At the LDA on r2SCAN+rVV10 geometries level, a substrate-free Hf0.5Zr0.5O2 film 6 cation layers thick, cut parallel to the (101) plane of the tetragonal P42/nmc crystal (indexed on a 3.6 × 3.6 × 5.2 Å cell, Hf and Zr in alternate planes, bare, doped with 1 N for O and 1 F for O per 45 Å² cell, dopants in the middle layers) (remark: not checked against measurements; the doped film is only metastable) shows a solution energy (taking up HF and NH3 and giving off H2O) of 1.830 eV per N and a magnitude of the change on doping in the vacuum-level step of 0.13 eV.